formula & case & theory & remark & log10 of the ratio of the uptake rate on Co(0001) to that on SiO2 at 350 °C \\
\hline
bare Co(0001) surface relative to amorphous SiO2 with 4.1 OH nm⁻² & initial uptake of bis(cyclopentadienyl)dihydridomolybdenum with no inhibitor, precursor at 10 Pa & transition-state theory on r2SCAN+rVV10 (no better than guessing on published processes) & this method missed its lab check on sticking probabilities; first steps on ideal surfaces, not a film's selectivity; one patch of a glass that a learned potential made; the slab has a lower form; this approach missed its lab check on selectivity; uptake on Co(0001) may be too high; uptake on SiO2 may be too high & 6.5 \\